Crystal	Case	Functional	Remark	Energy of the transition state relative to the gas-phase reactant [eV]
step N2H4* → NH2NH* + H* on DMPD-precovered Ru(10-15) (1.2 DMPD/nm²)	1.69 nm² cell, dmpd: 2,4-dimethylpentadienyl	optB88-vdW//rev-vdW-DF2	the same calculation in rev-vdW-DF2 missed its lab check on clean surfaces' barriers; any barrier to entering the layer is left out	-1.10
the reaction NH3* → NH2* + H* on Ir(111) precovered with 2.5 Me-amd per nm²	1.61 nm² cell, Me-amd: N,N'-dimethylacetamidinate	rev-vdW-DF2	this method missed its lab check on clean surfaces' barriers; any barrier to entering the layer is left out	0.25